| Formula | Symmetry | Case | Functional | Result |
|---|---|---|---|---|
| ordered Ba0.5Sr0.5MoO4 | Pm | +1.6% equibiaxial strain in (100) | PBEsol | energy relative to the unstrained cell 1.241 meV/atom; mean in-plane stress, positive in tension 0.783 GPa |
| ZrCu2Na2S4 | C2/m | - | HLE17 | theoretical smallest direct gap 0.319 eV |
| HfSe2 | R-3m | ε_biax = +3% in the (0001) plane, all other strains zero | LDA | energy relative to the unstrained cell 18.15 meV/atom; mean in-plane stress, positive in tension 3.839 GPa |
| Y2AsO2 | I4/mmm | - | r2SCAN | elastic constant C33 145.0 GPa; elastic constant C44 11.15 GPa; Poisson's ratio (Hill average) 0.337; longitudinal speed of sound in a polycrystal 4.868 km/s; transverse speed of sound in a polycrystal 2.413 km/s; elastic Debye temperature 306.6 K |